HISS+SOC gives the (100) surface plane of Li$_{2}$BaGeO$_{4}$ [I-42m, No. 121] (d$_{slab}$ = 5.4 Å) an electron affinity of 2.1 eV.